Calculated properties

Crystal  Symmetry  Case  Functional  Remark  Result
WMo3Se3Te5  P3m1  Bi substituting for Te (site 1 of 5), 1 in 15  MACE-MPA-0 (machine-learned potential)  doubtful: it includes the strain energy of another functional's geometry  ΔE_sub 1.0 eV
InGaPAs  C222  under -2.4% of biaxial strain in the (110) plane (on the ordered crystal's own axes)  PBE  -  calculated width of the largest electronic gap close to EF 0.262 eV; calculated highest occupied to lowest unoccupied eigenvalue gap 0.262 eV
HfZr₂N₃  P3̄m1  (101̄0) surface, 11.2 Å thick film  WC  doubtful: it includes the strain energy of another functional's geometry  surface energy σ 2.8 J m⁻²
GeHfSn₄N₈  Pm  -  PBE  doubtful  E_f 0.0 eV/atom
Hf₂ZrTi₂N₅  C2/m  Nb_Ti center, 1 in every 6 substituted  r2SCAN  -  ΔE_sub 1.3 eV
YScN₂  C2/m  C_N center (next to 3 Sc and 3 Y), 8.33% C substitution  r2SCAN  doubtful: the moment doesn't fit the electron count, so bands are partly filled on this k-mesh  total magnetic moment per cell 0.630 μ_B; highest spin moment of any atom 0.179 μ_B
BaSr2TiMoO8  R3m  -  revPBE  doubtful: it includes the strain energy of another functional's geometry  E_f -2.6 eV/atom
HfZr₃TiN₅  R3m  Pb_Hf center, 1 in every 4 substituted  r2SCAN+SOC  -  density of states within about 0.4 eV of the Fermi energy 0.315 states/eV per atom
gallium  -  (010) film, about 12 Å thick, with arsenic in place of the outermost gallium  PBE+D3(BJ)  -  electron work function 4.6 eV
epsilon-tantalum mononitride  P6̄2m  (101̄0) surface, 7.6 Å thick film  PET-MAD-S 1.6 (machine-learned potential)  -  surface energy σ 2.9 J m⁻²
WSeTe  P63mc  -  HSE06@PBE  -  calculated minimum direct band gap 1.874 eV
Mg4ZnO5  C2/m  -  revPBE+U  doubtful  harmonic mean of the directional hole effective masses 1.415 m_0